DFT results

*CH₃C(N)NCH₂O → *CH₃C(N)NCH₂ + *O over Cu(111) by harmonic transition-state theory on RPBE//rev-vdW-DF2 => log10 of the forward rate coefficient in s⁻¹ at 200 °C 5.6, log10 of the forward rate coefficient in s⁻¹ at 300 °C 6.9, log10 of the forward rate coefficient in s⁻¹ at 400 °C 7.8, log10 of the backward rate constant in site⁻¹ s⁻¹ at 300 °C and unit coverages 10.0
SiH4 adsorbed on Si-terminated MnP-type RhSi(011) (axes b < a < c) precovered with 10.1 F per nm², 1.58 nm² cell by rev-vdW-DF2 (remark: this method missed its lab check on clean surfaces; the surface itself rearranges; the layer rearranges into a lower form than its reference; an adsorbed state may be short-lived; it may split as it lands; may include a further rebuilding of the surface) => adsorption energy ΔE_ads (exothermic negative) -0.55 eV
bixbyite In₂O₃ (#206), defect pair of a vacancy on the In sublattice and In-site Hf, most stable configuration of each charge state by HSE06 (remark: not checked against measurements) => lowest principal value of the force dipole tensor at defect charge q = -2, Fermi level at the top of the valence band (positive when it dilates the crystal) 3.0 eV, intermediate principal component of the defect elastic dipole in charge state -2, Fermi energy at the valence-band maximum, positive for a defect that expands the host 4.7 eV, maximum eigenvalue of the elastic dipole tensor Pij for q = -2 and EF = E_VBM (positive = expansive) 8.9 eV
reaction 5 MoCl5(g) + 34/3 SiH3CH3(g) → Mo5Si3(s) + 25/3 SiCl3CH3(g) + 31/2 H2(g) + 3 CH4(g) by RPBE//rev-vdW-DF2 (remark: this method missed its lab check, putting depositions too far uphill) => reaction energy from total electronic energies -20.65 eV, reaction free energy at 200 °C with each gas at 1 bar -25.23 eV, reaction free energy at 300 °C with each gas at 1 bar -26.10 eV, reaction free energy at 400 °C with each gas at 1 bar -27.01 eV
a-In–Ga–Zn–O with cation ratio In:Ga:Zn = 1:3:6, Zn atom (with a share of the trapped electrons; neighbours O at 1.94, 1.99 and 2.01 Å; nearest metal In at 2.61 Å; 2.53 Å from the defect) at an O vacancy holding one H (charge -1; as H on metal; the missing O was bonded to 1 Ga and 2 Zn; nearest metals Ga at 1.8 Å, Zn at 1.9 Å, Zn at 2.5 Å, Ga at 2.9 Å and Zn at 3.4 Å) by r2SCAN (remark: such values missed their lab check; a learned potential made the glass; it may ionize in a larger cell; metals trap two of the electrons, and in HSE06 such forms are almost never as stable as charge +1) => QCC C_Q for Zn-67 -19.1 MHz, quadrupolar asymmetry 0.76
borosilicate glass with an atomic ratio B:Si = 4:15 (modeled as Si₃₀B₈O₇₂), one HF molecule by transition-state theory on rev-vdW-DF2 on r2SCAN+rVV10 geometries (remark: not checked against measurements; the glass is a bond-switching model; may hold only below about 10^3 Pa; uncertain by an order of magnitude or more; a real film may be far more permeable; in some cells one of the path's saddles is unconfirmed, so the barrier may be too low) => log₁₀[P/(mol m⁻¹ s⁻¹ Pa⁻¹)] for the dilute gas at 25 °C, 5-cell median -18.0
wurtzite GaN, defect pair of Li in an interstitial position and Ga-site Ca, charge +1, spin 1/2, about Cs symmetry, nucleus: Ga with 4 N at 1.93 to 1.95 Å, 4.6 Å from the atom with the most spin, mean of 2 alike by DD-PBE0 on HSE06 geometries => ⁶⁹Ga quadrupole coupling constant -5.66 MHz, spin density integrated over the atom's Voronoi cell 0.004 electrons
cubic Nb₃Al (#223), freestanding 1.24 nm thick membrane with (100) surface orientation, made, slab of 9 atomic layers with two Al/Nb-terminated surfaces, conduction at 300 K along the in-plane <100> axis of higher conductivity by r2SCAN (remark: not checked against measurements; magnetic here, unlike the bulk, perhaps spuriously; functionals differ widely on its moments) => G_ball/W (ΔEF = -0.2 eV) 8.35 G₀/nm, G_ball/W (ΔEF = -0.1 eV) 9.01 G₀/nm, G_ball/W (ΔEF = +0.1 eV) 7.74 G₀/nm, G_ball/W (ΔEF = +0.2 eV) 7.75 G₀/nm